We ran HSE06 on Zr₄AsSe₂S₃ [C2/m] and found that its calculated energy band gap is 0.00 eV.

We ran SevenNet-0 (machine-learned potential) on CuAlTe₂ [Fdd2] and found that its atomic volume is 28.0 A^3/atom.